First-principles data

## reaction H2* → 2 H* on Al-terminated γ-TiAl(110) precovered with 10.2 CH3 per nm², cell cross-section 1.37 nm^2
harmonic transition-state theory on optB88-vdW//rev-vdW-DF2 results
remark: the same calculation in rev-vdW-DF2 missed its lab check on clean surfaces' barriers; the surface itself rearranges; the layer rearranges into a lower form than its reference; the layer has a lower arrangement that the search missed; counts from the reactant's rearranged layer; may include a further rebuilding of the surface
log10 of the forward rate constant in s⁻¹ (200 °C): -3.6
log10 of the forward rate constant in s⁻¹ (300 °C): -1.3
log10 of the forward rate constant in s⁻¹ (400 °C): 0.4
log10 of the backward rate constant in s⁻¹ (300 °C, per site at unit coverages): -10.5

## CH3O* + NH3* → CH3OH* + NH2* step on the (100) surface of HfN with mixed Hf/N termination
RPBE//rev-vdW-DF2 results
remark: not checked against measurements
reaction energy (each species adsorbed separately): 1.13 eV

## amorphous In-Ga-Zn oxide (In:Ga:Zn = 10:1:1), In atom (bonded to 6 O at 2.11 to 2.33 Å), defect-free, quenched sample 7
HSE06 on r2SCAN geometries results
remark: such values missed their lab check, which had only other elements; a learned potential made the glass
quadrupole coupling C_Q of ¹¹⁵In: 60 MHz

## bare GaN(10-10), ordered monolayer of the thiol C4H10S (R-SH → RS* + H*, R = butyl, H* on a surface anion)
optB88-vdW on rev-vdW-DF2 geometries results
remark: this kind of calculation missed its lab check
packing density with the lowest energy per molecule (out of 2.43, 3.04 and 4.06): 3.04 molecules/nm²